Ca2Ni6CuAg3 (Imm2, orthorhombic) was studied in GGA-PBEsol, where its formation energy from the elements equals 0.0 eV/atom.

A neutral Sb vacancy in La6SnSb (P4/mmm) (32-atom cell, from the pure elements) was studied in r²SCAN, where its energy of formation equals 4.4 eV.

Within HSE, a (11-20) film of ScCuO2 (about 10 Å thick, with Al for the outermost Sc) is found to have an electron affinity of 2.4 eV.

Within r²SCAN, neutral antimony on the gallium site (site 6 of 7) in Ga7As2Sb5 (Cm, monoclinic) (42-atom cell, μi = μi(pure element)) is found to have an energy of formation of 1.6 eV.

The (010) surface of YSeO3F (P21/m) (7.0 Å film) was studied in r²SCAN+D3(BJ)-ATM, where its E_surf equals 0.5 J/m2.

Within GGA-PBEsol, a silicon atom occupying an indium lattice site in Hf3InN (Cmcm, orthorhombic) (1 in every 6 substituted) is found to have a substitution energy E_sub of -1.0 eV.

Within GGA-PBEsol, HfZrGe2 (R-3m, rhombohedral) is found to have a D(E) averaged from about 0.4 eV below to about 0.4 eV above EF of 0.269 states/eV per atom.

GeSi3C3Sn (Pm, monoclinic) was studied in r²SCAN, where its D(E) averaged from about 0.4 eV below to about 0.4 eV above EF equals 0.070 states/eV per atom.

PbAl2ZrO6 (P-3m1, trigonal) was studied in MACE-MPA-0 (machine-learned potential), where its volume per atom equals 12 Å3/atom.

Within HSE, a neutral Bi vacancy in BiGaO3 (Cm) (30-atom cell, from the pure elements) is found to have an energy of formation of 6.4 eV.

Within vdW-DF-cx, MgZrIrAl (F-43m, cubic) is found to have an electron band mass of 1.17 m₀.

Within HSE12s+SOC, a Ti2RuAu(110) slab (P4/mmm, tetragonal) (10.7 Å thin film) (remark: doubtful: it includes the strain energy of another functional's geometry) is found to have an E_surf of 1.9 J/m2.

V substituting for Al in wurtzite AlN (P63mc) (1 in 36) was studied in HSE (remark: doubtful: it includes the strain energy of another functional's geometry), where its substitution energy E_sub equals 1.4 eV.

Ca2Cu2Si (C2/c, monoclinic) was studied in vdW-DF2 (remark: doubtful: it includes the strain energy of another functional's geometry), where its formation energy from the elements equals -0.3 eV/atom.

Within GGA-PBEsol, a neutral Se interstitial in K2AcBiSe4 (P2/m) (32-atom cell, from the pure elements) is found to have an energy of formation of 0.6 eV.

Within GGA-PBEsol, a lead atom occupying an aluminum lattice site (site 4 of 4) in Mo3Al8 (C2/m, monoclinic) (1 in every 24 substituted) is found to have a D(E) averaged from about 0.4 eV below to about 0.4 eV above EF of 0.221 states/eV per atom.

B substituting for Si (site 1 of 4) in Ge2Si2C (Imm2) (1 in 20) was studied in r²SCAN, where its cell parameter a equals 3.562 Å, its b-axis lattice constant equals 3.610 Å, its c lattice constant equals 25.86 Å, its mean dopant-site bond length (CN = 4) equals 2.035 Å and its per-atom volume change ΔV/V0 equals -2.052 %.

A neutral Zr vacancy (site 1 of 3) in Zr2S3 (C2/m) (30-atom cell) was studied in r²SCAN+D3(BJ)-ATM, where its D(E) averaged from about 0.4 eV below to about 0.4 eV above EF equals 0.354 states/eV per atom.

a B19 TiAu martensite(100) slab (4.6 Å thin film) was studied in AM05, where its calculated energy gap equals 0.0 eV.

A two-dimensional (2D) nanosheet of Lu2CAt2 (P-3m1, trigonal) (2 ML) was studied in rVV10, where its ionisation energy equals 4.4 eV.

Within GGA-PBEsol, LiCaGaF6 (P312, trigonal) is found to have a volume per atom of 12 Å3/atom.

Within GGA-PBEsol, Sc4Ru3Pd (P4/mmm) is found to have a D(E) averaged from about 0.4 eV below to about 0.4 eV above EF of 0.589 states/eV per atom.

Within PBEsol+DMFT, Fe6BGe2 (P-62m, hexagonal) is found to have a maximum dynamically screened moment of a d shell in the paramagnetic state of 1.607 Bohr magnetons and a largest instantaneous d-electron local moment of 2.192 Bohr magnetons.

Within BEEF-vdW, Lu substituting for Pt in PtAg3 (Pm-3m) (1 in 8) (remark: doubtful: it includes the strain energy of another functional's geometry) is found to have a substitution energy E_sub of -0.5 eV.